Calculated properties

Compound & Symmetry & Theory & Electronic permittivity & Refractive index & Birefringence & Reflectance below the gap & Electronic polarisability [Å³ per formula unit] \\
\hline
monoclinic CsAsF$_{4}$ & P2$_{1}$, No. 4 & DFT-HSE06 & 2.12 & 1.45 & 0.060 & 0.034 & 8.11 \\